{"compound": "Zr3Y", "space_group": "No. 194", "method": "r2SCAN meta-GGA", "spectral extent of optical hyperbolicity [eV]": 0.00, "mean imaginary part of the interband dielectric function from 800 to 2500 nm": 45}